Simulation summary

r2SCAN predicts that iridium impurity atoms dissolved in TaN (tantalum(III) nitride) (space group P-62m) (rich limits from the elemental reference phases or the onset of spontaneous vacancy formation, neglecting secondary compound phases) (remark: this method missed its lab check; may not be converged with the cell's size; this route is in doubt) has an equilibrium activation energy Q for diffusion via Ta vacancies in the Ta-rich limit, measured from its lowest-energy site of 6.22 eV and an equilibrium activation energy for diffusion by the Ta vacancy mechanism, relative to its most stable site (N-rich limit) of 3.52 eV. RPBE on r2SCAN geometries predicts that dissolved Zr in Ta2N (space group P-31m) (rich limits set by the pure elements or spontaneous vacancies, ignoring other compounds) (remark: the same calculation in r2SCAN missed its lab check) has an equilibrium activation energy Q for diffusion via Ta vacancies in the Ta-rich limit, measured from its lowest-energy site of 5.67 eV and an equilibrium activation energy for diffusion by the Ta vacancy mechanism, relative to its most stable site (N-rich limit) of 4.49 eV.